First-principles data

Crystal	Symmetry	System	Functional	Result
Zn2AuBaSi	I4mm	zinc-site indium (InZn), 1 in every 10 substituted	r2SCAN+SOC	electronic density of states near the Fermi level (within about 0.4 eV) 0.358 states/eV per atom
Cu2Pt	P-3m1	(11-20) slab, film thickness 8.0 Å	hybrid DFT (HSE06)	computed VBM–CBM gap 0.00 eV
Pb2SnS3	Pmmn	(010) surface, 12.4 Å film	DFT-PBEsol	mean distance to the closest neighbouring atom 2.718 Å; film thickness (nucleus to nucleus) 10.45 Å; minimum atomic pair distance r_min 2.675 Å
PtK2As2	Cmcm	(100) slab, film thickness 6.3 Å	HISS	computed minimum direct band gap 1.074 eV
MnInCu2Se4	I-42m	manganese-site cobalt (CoMn), 1 in every 4 substituted	DFT-PBEsol	electronic density of states near the Fermi level (within about 0.4 eV) 0.381 states/eV per atom; spin polarisation in the vicinity of the Fermi level 47.00 %; M_tot per cell 14.21 μ_B; max. atomic spin moment ms 3.830 μ_B
In2Ti6O	P-3m1	(10-10) slab, film thickness 15.2 Å	DFT (r2SCAN)	γ_surf 1.75 J/m²
Ni3Fe3Mn	R3m	-	r2SCAN+rVV10	electronic density of states near the Fermi level (within about 0.4 eV) 0.871 states/eV per atom; spin polarisation in the vicinity of the Fermi level -62.07 %; max. atomic spin moment ms 3.361 μ_B
Al3Pd	Pnma	neutral aluminum vacancy defect (VAl) (site 2 of 2), supercell of 32 atoms	DFT (r2SCAN)	mean radial displacement of the defect's first coordination shell (positive outward) -0.057 Å; displacement d_max of the most displaced host atom 0.205 Å